* Mg2Ir3Ta (P4/mmm), 5 GPa: GGA-PBEsol volume 14.8 Å³ per atom
* SnZnRb2Te4 (I-42m), [001] axis strained uniaxially by -1.5%: SevenNet-l3i5 (machine-learned potential) volume 36.9 Å³ per atom
* MgIrLi2 (I4/mmm): AM05 volume 14.5 Å³ per atom
* SnGaMg5Ca (C2/c): HSE06 hybrid DFT volume 24.6 Å³ per atom
* NbRb3O4 (I-42m): r2SCAN meta-GGA volume 24.4 Å³ per atom
* PbSrGe2O6 (Fm-3m), [111] axis strained uniaxially by +0.75%: rVV10 volume 12.0 Å³ per atom
* BiPdRh (P4/nmm): SCAN+rVV10 volume 18.4 Å³ per atom
* NOFCl2 (P21/c): r2SCAN+D3(BJ) volume 18.8 Å³ per atom